Formula, Symmetry, System, Theory, Remark, Result
CaO, Fm3̄m, under [111] uniaxial tensile stress, RPBE, the same calculation in r2SCAN missed its lab check; in r2SCAN an instability sets in before the peak, ideal tensile strength (first maximum of the true stress) 44.7 GPa
am-Al₂O₃ with a surface OH concentration of 7.2 per nm², -, "N atom (in C8H25N4Zr; bonded to H, 2 C and Zr) of reacted Zr(NMe2)4 (turned into C8H25N4Zr (with H from the slab, on O)), coverage = 0.45/nm2", r²SCAN on r²SCAN+rVV10 geometries, "one small patch, and a learned potential made the glass; the surface is metastable, as it has a lower form; other products may be lower", "ground-state QTAIM charge of N -1.22 e; final-state Bader charge of N, including the core-hole charge -1.23 e; increase in the adsorbate's Bader electron population with the core hole (an overestimate of the charge transfer) 0.07"
α-cristobalite SiO2(101) with 2.4 OSiMe3 and 2.4 OH per nm², -, "Si atom (in a molecule with no bond to the surface; bonded to 3 O and C) of intact adsorbed SiPh(OMe)3, coverage 0.61 per nm²", HSE06 ΔSCF on r²SCAN+rVV10 geometries, "its lab check passed, but had no case like this; one of several forms of this termination", binding energy Eb of the silicon 2p3/2 level with respect to the vacuum level of the surface without adsorbates (calibrated to one measured line) 107.03 eV; Si 2p3/2 binding energy shift relative to the substrate peak -0.84 eV
Mg₃CdTe₄, P4̄3m, "Moᵢ center, ordered phase of the alloy, optimal growth conditions for incorporation, Mo chemical potential 0 eV relative to its elemental reference", r²SCAN+rVV10 with HSE06 band edges, a lower state may be missing; not checked against measurements, E_form at the VBM (q = +2) 1.24 eV; E_form at the VBM (q = +1) 2.16 eV; E_form at the VBM (q = 0) 4.31 eV; E_form at the VBM (q = -1) 7.10 eV; E_form at the VBM (q = -2) 10.16 eV; formation energy with the Fermi level at midgap 3.54 eV
HfO₂/SiO₂ gate stack on Si(110), -, "interstitial H (charge -1; 0.3 Å into the amorphous HfO2 from the SiO2/HfO2 interface nearest the channel's lower face; nearest its centre are H at 0.0 Å, Hf at 1.8 Å and O at 2.3 Å) in a stack", PBEsol on HSE06 geometries, atoms' shifts narrowly missed their lab check; one small model of the interface, "defect-induced initial-state Hf 4f core-level shift for one atom 1.8 Å from the defect center -0.83 eV; defect-induced initial-state O 1s core-level shift for one atom 2.3 Å from the defect center -0.91 eV; defect-induced initial-state O 1s core-level shift for one atom 2.4 Å from the defect center -0.36 eV; defect-induced initial-state O 1s binding-energy shift for one atom 2.6 Å from the defect center (lower-valued of 2 site types at that distance) -0.38 eV; change in O 1s binding energy on introducing the defect (initial-state model, single atom, higher in value of 2 kinds of site 2.6 Å from the defect centre) -0.29 eV; defect-induced initial-state Si 2p core-level shift for one atom 2.6 Å from the defect center -0.34 eV"
"aminated monoclinic HfO2(001), with 3.8 bridging NH2 and 3.8 bridging OH per nm²", -, "reaction N-H* + ZnEt2 → N-ZnEt* + C2H6 (first ligand exchange), 1.06 nm² cell", r²SCAN+rVV10, -, ΔZPE (adsorbed reactants → transition state) -0.14 eV; zero-point vibrational energy (ZPVE) correction to the transition state energy with respect to the isolated reactants -0.11 eV; vibrational zero-point contribution to the adsorption energy ΔE_ads in the pre-reaction complex 0.03 eV; ZPE contribution to ΔE_rxn (separated products relative to separated reactants) -0.01 eV
clean InSb (110), -, "reaction Ga(C2H5)3(g) → Ga(C2H5)2* + C2H5* (dissociative adsorption; Ga(C2H5)2 goes to the Sb atom and C2H5 to the In atom) at two bonded surface atoms (bare In and bare Sb), surface supercell of 1.80 nm²", rev-vdW-DF2//r²SCAN+rVV10, r2SCAN+rVV10 missed its lab check on barriers, forward reaction barrier from the adsorbed state 0.30 eV; TS energy vs. separated reactants -0.41 eV; barrier for the reverse reaction 0.45 eV; max(Ej − Ei) over all states i and later states j of the reaction path 0.30 eV
clean (111) surface of aluminum, -, "C atom (in C5H5; bonded to H and 2 C, and to Al of the surface) of the adsorbed product of the step RuCp2 → Ru(C5H5)* + C5H5*, coverage = 0.91/nm2", r²SCAN on r²SCAN+rVV10 geometries, the product may have lower forms, "ground-state QTAIM charge of C -0.30 e; final-state Bader charge of C, including the core-hole charge -1.36 e; increase in the adsorbate's Bader electron population with the core hole (an overestimate of the charge transfer) 0.56"